r²SCAN run on Ba2Mg3Zn4 in No. 64 finished: formation enthalpy = -0.08 eV atom⁻¹
r²SCAN run on MgTi5Co6 in No. 71 (remark: metallic, and in good metals electrons carry most of the heat) finished: bulk modulus divided by modulus of rigidity = 1.64, longitudinal sound velocity vL = 6.51 km s⁻¹, sound velocity vT (shear mode) = 3.78 km s⁻¹, vm = 4.19 km s⁻¹, ΘD = 527 K, lower limit of lattice thermal conductivity = 1.4 W m⁻¹ K⁻¹
r²SCAN+rVV10 run on CsSrLaBr6 in No. 163 finished: volume per atom = 43.1 Å^3/atom
r²SCAN run on CuNO3 in R-3c finished: computed direct band gap = 0.58 eV
r²SCAN run on RbKV2O6 in No. 15 finished: volume per atom = 17.8 Å^3/atom
r²SCAN run on Hf4NiGa in No. 97 finished: dip position in the reflection spectrum = 480 nm, dip reflectance = 48 %
r²SCAN run on Mg5Pt4Cu in No. 123 finished: ωp = 6.42 eV, rms Fermi velocity ⟨v_F²⟩^(1/2) = 10.3 ×10⁵ m/s, ρ0λ product = 13.1 ×10⁻¹⁶ Ω m², ωp,min = 5.98 eV, maximum Drude plasma frequency = 7.22 eV, ρλ product along the best axis = 11.2 ×10⁻¹⁶ Ω m²
r²SCAN+U run on PbFePuO5 in No. 15 finished: ⟨q_Bader⟩(Pb) = 1.47 e, ⟨q_Bader⟩(Fe) = 1.83 e, ⟨q_Bader⟩(Pu) = 2.64 e, ⟨q_Bader⟩(O) = -1.19 e
r²SCAN+rVV10 run on Bi2ZnTiO6 in P4mm finished: convex hull distance ΔE_hull = 69 meV atom⁻¹, cohesive energy (E_coh) = 4.86 eV atom⁻¹, mass density = 7.82 g/cm3, formation energy with SOC = -1.895 eV atom⁻¹
r²SCAN+U shifted to the HSE06 gap run on Ca2TaWO6 in R3 finished: refractive index n (λ → ∞) = 2.33, high-frequency dielectric constant ε∞ = 5.41, real part of the complex refractive index at 589 nm = 2.76, long-wavelength refractive-index anisotropy = 0.016, Δn at 589 nm = 0.085, energy at which direct absorption first reaches 1 per micrometre = 2.16 eV
r²SCAN run on MgPd2Cu in I4/mmm finished: Pd 4d electron count per atom (filled states) = 9.6, occupied Pd 4d band centre relative to EF = -3.12 eV, Cu 3d electron count per atom (filled states) = 9.8, occupied Cu 3d band centre relative to EF = -2.34 eV
r²SCAN+rVV10 shifted to the HSE06 gap run on C10H24N2NiO6 in C2 finished: refractive index at 589 nm in a direction 24° from the a axis = 1.50, index of refraction for b-polarized light (589 nm) = 1.54, n(589 nm) at 45° from c = 1.56
r²SCAN run on SrLaAg2 in No. 123 finished: principal component of the electric field gradient at the strontium site = -2.00 ×10²¹ V/m², asymmetry parameter of the electric field gradient at Sr = 0.00, modulus of the strontium nuclear quadrupole coupling e²Qq/h = 14.8 MHz, highest Sr NQR frequency = 2.46 MHz, principal component of the electric field gradient at the lanthanum site = -0.36 ×10²¹ V/m², asymmetry parameter of the electric field gradient at La = 0.00
r²SCAN+rVV10 run on SrSn2S4 in No. 62 finished: avg. Bader vol. (Sr) = 19.6 Å3, avg. Bader vol. (Sn) = 21.2 Å3, avg. Bader vol. (S) = 35.3 Å3
r²SCAN run on PdPt9Sn2 in No. 123 finished: closest Pt–Sn contact distance = 2.79 Å, closest Pd–Pt contact distance = 2.80 Å, NN Pt–Pt separation = 2.80 Å
r²SCAN+rVV10 run on NbHTe2 in No. 160 finished: bulk modulus B = 43 GPa
r²SCAN run on IrZn3 in No. 139 finished: density of states at the Fermi energy = 0.31 per eV per atom
r²SCAN run on ordered BaGe0.5Si1.5 in No. 69 finished: ωp = 4.17 eV, rms Fermi velocity ⟨v_F²⟩^(1/2) = 5.78 ×10⁵ m/s, ρ0λ product = 17.5 ×10⁻¹⁶ Ω m², ωp,min = 2.19 eV, maximum Drude plasma frequency = 5.43 eV, ρλ product along the best axis = 11.2 ×10⁻¹⁶ Ω m²
r²SCAN+rVV10 run on InCrS3 in No. 11 finished: me* along b = 0.67 m_e, me* along [10−1] = 0.71 m_e, me* at 17° from [101] = 23 m_e
r²SCAN+rVV10 shifted to the HSE06 gap run on C19H15BrO3 in No. 2 finished: energy at which direct absorption first reaches 1 per micrometre = 3.06 eV, computed excess of the optical onset over the energy gap = 0.03 eV, energy at which direct absorption first reaches 10 per micrometre = 3.21 eV, direct optical absorption coefficient α at λ = 589 nm = 0.00 per μm, ideal PCE at 0.5 μm absorber thickness (direct transitions only) = 3.9 %
r²SCAN run on CsKAuF6 in Cm finished: principal component of the electric field gradient at the cesium site = -1.70 ×10²¹ V/m², asymmetry parameter of the electric field gradient at Cs = 0.30, modulus of the cesium nuclear quadrupole coupling e²Qq/h = 0.141 MHz, highest Cs NQR frequency = 0.030 MHz, principal component of the electric field gradient at the potassium site = 0.51 ×10²¹ V/m², asymmetry parameter of the electric field gradient at K = 0.92
r²SCAN run on Hf4GaSnN2 in No. 187 finished: volume-specific absorption cross-section σ_abs/V of a small sphere in H₂O (400–700 nm) = 13 μm²/μm³, volume-specific absorption cross-section σ_abs/V of a small sphere in H₂O (700–1350 nm) = 5.9 μm²/μm³
r²SCAN+U run on BiCo2F9 in C2 finished: volume per atom = 13.7 Å^3/atom
r²SCAN+U run on BiMg30CoO32 in P4/mmm finished: conduction-band effective mass = 0.59 m_e